crystal, space group, method, result
Na2Pb3ThS6, C2/m, r2SCAN + spin-orbit coupling, valence spin splitting 0.00 meV; valence spin splitting coefficient α 0.00 eV Å; conduction spin splitting 0.00 meV; conduction spin splitting coefficient α 0.00 eV Å
BaPbIn2I6, "R3, rhombohedral", r2SCAN+rVV10, formation energy -0.97 eV per atom